Simulation summary

compound  space group  system  functional  lattice mismatch strain with the TiN(001) substrate at the best simple match [%]  misfit strain for the best symmetry-preserving match to TiN(001) [%]  epitaxial strain on TiN(001) (best simple symmetry-preserving lattice match) [%]  smallest commensurate supercell area on TiN(001) with strain ≤ 2% [Å²]
MnRuCuAl2  I4mm  substrate: TiN(001)  DFT (r2SCAN)  1.7  1.7  1.7  9.00